| crystal | symmetry | system | functional | remark | result |
|---|---|---|---|---|---|
| Cu2NiCo3 | P-6m2, hexagonal | - | PBEsol | - | net moment 0.80 μB/atom |
| IOF3 | P212121 | - | r2SCAN+D3(BJ) | - | lattice constant c 11.17 Å |
| MoO2Cl2 | Cc, monoclinic | Mo_i^{0}, 30-atom host supercell | rVV10 | - | net spin moment of the cell 2 μB |
| Pt3TeSSe4 | P3, trigonal | Pt_Se^{0} (site 2 of 2), relative to the pure elements, supercell of 27 atoms | rev-vdW-DF2 | - | defect formation energy 0.66 eV |
| Zn3SiGe2P6 | C2 | - | PBEsol | - | volume 19.3 Å³/atom |
| Al2Ga3NP4 | - | (010)-cut slab, roughly 8 angstroms thick, using the ordered phase's crystallographic axes, outermost phosphorus atoms replaced by arsenic | PBEsol | - | theoretical smallest direct gap 1.496 eV |
| Cd5ZnSe3Te2S | Pm, monoclinic | - | Stillinger-Weber (force field) | - | volume 28.3 Å³/atom |
| (11-20)-oriented Al4N3P surface | P3m1, trigonal | thickness t = 6.5 Å | optB88-vdW | - | ionization energy 5.14 eV |
| AuZr4C2As | P-6m2, hexagonal | Mo_Zr (site 2 of 2), 1-in-16 replacement | r2SCAN+SOC | - | density of states within about 0.4 eV of the Fermi level 0.481 states/eV per atom |
| KLiS | P63/mmc | (11-20) surface, 6.2 Å film | r2SCAN | - | ionization energy 4.37 eV |
| (110)-oriented Ag4HfMg5 surface | P4/mmm, tetragonal | thickness t = 6.7 Å | r2SCAN | - | theoretical band gap 0.00 eV |
| Co3NiSi8 | P4/mmm | Al substituting for Co (site 1 of 2), 1 in 12 | PBEsol | - | density of states within about 0.4 eV of the Fermi level 0.231 states/eV per atom |
| Ag4HfSc | P4/mmm, tetragonal | - | HSE06 | - | density of states within about 0.2 eV of the Fermi level 0.324 states/eV per atom |
| CrN2 | P-6m2 | neutral N interstitial, 36-atom cell, N-rich | r2SCAN | doubtful | defect formation energy 7.56 eV |
| Si2SSe3 | Cm | As substituting for Se (site 3 of 3), 1 in 18 | SOGGA11 | doubtful | theoretical widest gap near the Fermi level 1.930 eV |
| Sr2PdCuAs2 | P-6m2 | neutral Pd-on-Cu antisite, 24-atom cell | HSEsol | doubtful | density of states within about 0.4 eV of the Fermi level 0.303 states/eV per atom |
| Rb2PdSe2 | Immm | - | HSE06 | - | theoretical widest gap near the Fermi level 1.812 eV; theoretical gap between filled and empty levels 1.812 eV |
| Sc4In3AlN8 | Pmm2 | neutral N vacancy (site 3 of 6), 32-atom cell | r2SCAN | - | mean outward shift of the defect site's first shell of neighbours 0.042 Å; largest shift of a host atom 0.204 Å |
| permingeatite (Cu3SbSe4) | - | Te_Cu (site 2 of 2), 1-in-12 replacement | PBEsol | - | density of states within about 0.4 eV of the Fermi level 0.461 states/eV per atom |
| Zn11NiMg | P-1, triclinic | - | PBEsol | - | density of states within about 0.4 eV of the Fermi level 0.316 states/eV per atom |
| (100)-oriented SnMg7 surface | I4/mmm, tetragonal | thickness t = 11.2 Å | vdW-DF-cx | doubtful: it includes the strain energy of another functional's geometry | surface energy 0.84 J/m2 |
| TaPtNiCu | I-4m2 | (100) surface, 7.5 Å film | PBEsol | - | surface energy 2.63 J/m2 |
| Pt5V4Nb | P4/mmm, tetragonal | - | r2SCAN+SOC | - | density of states within about 0.4 eV of the Fermi level 0.730 states/eV per atom |
| Ga6InP7 | R3m, rhombohedral | In_P^{0} (site 4 of 7), relative to the pure elements, supercell of 42 atoms | HSE06 | doubtful: it includes the strain energy of another functional's geometry | defect formation energy 3.72 eV |
| Zn3Sn2SiO9 | C2 | - | r2SCAN | doubtful | hole mass (harmonic mean over directions) 1.839 m_e |
| BiWSc2O8 | Cmmm, orthorhombic | S_O (next to 2 Sc and 1 W), 1-in-16 replacement | PBEsol | - | substitution energy 3.68 eV |
| (110)-oriented Al5Co4Ta surface | P4/mmm, tetragonal | thickness t = 4.0 Å | mBEEF | - | theoretical band gap 0.00 eV |
| (11-20)-oriented Al6Cu3Rh surface | P3m1, trigonal | thickness t = 4.1 Å | r2SCAN | - | surface energy 1.44 J/m2 |
| RuAsO4 | I41md, tetragonal | Vac_Ru^{0}, 24-atom host supercell | HSEsol | doubtful: the run may have ended in a false, metastable or unconverged electronic or spin state | density of states within about 0.4 eV of the Fermi level 0.124 states/eV per atom |
| (110)-oriented GaCa5 surface | P4/mmm, tetragonal | thickness t = 7.9 Å | r2SCAN | - | surface energy 0.55 J/m2 |
| (010)-oriented GaAuTe3 surface | P-1, triclinic | thickness t = 12.8 Å | PBEsol | - | ionization energy 4.61 eV |
| BaCa2MgSi2O8 | P-3 | S substituting for O (4-fold site), 4.17% S | HSE06 | - | lattice constant a 5.493 Å; lattice constant c 6.861 Å; mean distance from the doped site to its nearest neighbour 2.079 Å; change in volume per atom 4.036 % |